DFT results

Compound & System & Theory & Remark & 0 K thermochemical limit for the reaction [eV] \\
\hline
dissociative electron capture by gaseous C2F5I to give CF3CFI⁻ and atomic fluorine & parent molecule: pentafluoroiodoethane & CCSD(T)//ωB97X-D3(BJ) & not checked against measurements & 2.58 \\